formula	system	functional	remark	Al 2p3/2 binding energy (referenced to the vacuum level of the adsorbate-free surface, calibrated to one measured line) [eV]
clean α-Al2O3(0001)	surface Al atom (bonded to 5 O; 1.5 Å below the adsorbate-free surface's top heavy atom) beside reacted SiMe3(OH) (split into C2H7OSi (on Al and O) and CH3 (on Al)), surface coverage 0.73 nm⁻²	PBEsol ΔSCF on r2SCAN+rVV10 geometries	its lab check passed, but had no case like this; its calibration, in a metal, may not carry over; other products may be lower	78.73